Computed values

## gaseous CoF2(OH), name: difluoro(hydroxo)cobalt
binary-encounter-Bethe (BEB) theory on Hartree-Fock orbitals with an ωB97M-V threshold results
remark: not checked against measurements; Hartree-Fock's electronic state may differ from DFT's
peak total electron-impact ionisation cross-section: 6.12 Å²
electron energy at the ionization cross section maximum: 118 eV

## gaseous WOF4, name: tetrafluorooxotungsten
binary-encounter-Bethe (BEB) theory on Hartree-Fock orbitals with an ωB97M-V threshold results
remark: not checked against measurements; Hartree-Fock's electronic state may differ from DFT's
peak total electron-impact ionisation cross-section: 8.11 Å²
electron energy at the ionization cross section maximum: 122 eV